formula & symmetry & system & functional & remark & smallest-magnitude principal value of the ¹⁷O hyperfine tensor [MHz] & intermediate-magnitude principal value of the ¹⁷O hyperfine tensor [MHz] & principal component of A(¹⁷O) with the largest absolute value [MHz] & A_iso^core(¹⁷O) [MHz] \\
\hline
monoclinic HfO2 & P21/c, #14 & defect pair of a fluorine-on-oxygen substitution and an indium-on-hafnium substitution, charge -1, spin 1/2, on the O site with 3 Hf at a mean 2.08 Å, about C1 symmetry, nucleus: O with 3 Hf at 2.07 to 2.19 Å and 1 In at 2.41 Å, 2.41 Å from the atom with the most spin & DFT-HSE06 & this charge is never the stable one & -74.0 & -74.7 & -84.6 & 1.15 \\
corundum (Al2O3) & - & interstitial gold, charge 0, spin 1/2, about C1 symmetry, nucleus: O with 3 Al at 1.82 to 1.95 Å and 1 Au at 2.23 Å, 2.23 Å from the atom with the most spin & DFT-HSE06 & this charge is never the stable one & -80.5 & -80.7 & -156 & 19.9 \\